Simulation summary

crystal & symmetry & system & method & net spin moment [μB per atom] \\
\hline
strontium ruthenium tin oxide Sr2RuSnO6 & I4/m & - & RPBE & 0.2 \\
Fe6PtNi intermetallic & P4/mmm & -2.25% (110) biaxial strain & GGA-PBEsol & 2.1 \\